Simulation summary

| crystal | case | functional | remark | Ru 3d5/2 CLS relative to the substrate component [eV] |
|---|---|---|---|---|
| clean (110)-oriented RuAl surface | surface Ru atom (bonded to H, 6 Al and 4 Ru, and to Si of the adsorbate; 0.2 Å above the adsorbate-free surface's top heavy atom) beside reacted SiH(NMe2)3 (split into C6H18N3Si (on Ru) and H (on Ru)), 1.00 nm⁻² coverage | RPBE ΔSCF on r2SCAN+rVV10 geometries | its lab check passed, but had no case like this; other products may be lower | 0.28 |